{"formula": "Ru", "sg": "P63/mmc", "case": "freestanding 1.71 nm (0001) film, 8 atomic planes, ordered array of 7.9 O adatoms per nm² on the upper surface", "xc": "DFT (r2SCAN)", "relaxed d_1,2 (top layer = 1) [Å]": 2.119, "relaxed d_2,3 (top layer = 1) [Å]": 2.152, "relaxed d_3,4 (top layer = 1) [Å]": 2.132}
{"formula": "CoSi2", "sg": "Fm-3m", "case": "free-standing 3.1 nm thick (100) film, 23 atomic layers, both faces Si-terminated", "xc": "DFT (r2SCAN)", "relaxed d_1,2 (top layer = 1) [Å]": 1.296, "relaxed d_2,3 (top layer = 1) [Å]": 1.334, "relaxed d_3,4 (top layer = 1) [Å]": 1.315}
{"formula": "MoSi2", "sg": "I4/mmm", "case": "free-standing 1.81 nm thick (110) film, 8 atomic layers, with 5.6 O atoms/nm² adsorbed in an ordered layer on the top face", "xc": "DFT (r2SCAN)", "relaxed d_1,2 (top layer = 1) [Å]": 2.228, "relaxed d_2,3 (top layer = 1) [Å]": 2.265, "relaxed d_3,4 (top layer = 1) [Å]": 2.264}
{"formula": "Mo", "sg": "Im-3m", "case": "freestanding 0.91 nm (111) film, 10-layer slab", "xc": "DFT (r2SCAN)", "relaxed d_1,2 (top layer = 1) [Å]": 0.711, "relaxed d_2,3 (top layer = 1) [Å]": 0.710, "relaxed d_3,4 (top layer = 1) [Å]": 1.039}
{"formula": "CuAl2", "sg": "I4/mcm", "case": "free-standing 0.99 nm thick (110) film, 9 atomic layers, both faces Al-terminated and cut 1.35 Å above the next Al layer, with 4.9 N atoms/nm² adsorbed in an ordered layer on the top face", "xc": "DFT (r2SCAN)", "relaxed d_1,2 (top layer = 1) [Å]": 1.356, "relaxed d_2,3 (top layer = 1) [Å]": 0.925, "relaxed d_3,4 (top layer = 1) [Å]": 0.860}
{"formula": "Rh", "sg": "Fm-3m", "case": "free-standing 0.76 nm thick (100) film, 4 atomic layers, with 6.9 N atoms/nm² adsorbed in an ordered layer on the top face", "xc": "DFT (r2SCAN)", "relaxed d_1,2 (top layer = 1) [Å]": 2.023, "relaxed d_2,3 (top layer = 1) [Å]": 1.859, "relaxed d_3,4 (top layer = 1) [Å]": 1.827}
{"formula": "NiSi", "sg": "Pnma", "case": "freestanding 0.77 nm (100) film, 12-atomic-layer slab, Si-terminated on both sides, unrelaxed spacing of 0.87 Å to the subsurface Ni layer", "xc": "DFT (r2SCAN)", "relaxed d_1,2 (top layer = 1) [Å]": 0.770, "relaxed d_2,3 (top layer = 1) [Å]": 0.104, "relaxed d_3,4 (top layer = 1) [Å]": 0.767}